| crystal | space group | functional | work function Φ [eV] |
|---|---|---|---|
| ScWB4(103) surface | Immm, No. 71 | r²SCAN | 3.88 |